B5P3BiSb in R3m, no. 160 | PET-OMat-S (machine-learned potential) | bulk modulus 121 GPa
Li2KInCl6 in R-3, no. 148 | PBEsol | shear modulus (Hill average) 8.74 GPa | Young's modulus (Hill average) 22.26 GPa | Poisson's ratio (Hill average) 0.273 | longitudinal speed of sound in a polycrystal 3.397 km/s | transverse speed of sound in a polycrystal 1.898 km/s
Cu2HgGeS2Te2 in C2, no. 5, +2% isotropic strain within the (010) plane | vdW-DF2 | energy relative to the unstrained cell 2.808 meV/atom | mean in-plane stress, positive in tension 0.829 GPa
In3GaAlP5 in Cm, no. 8 | r2SCAN | formation energy -0.47 eV/atom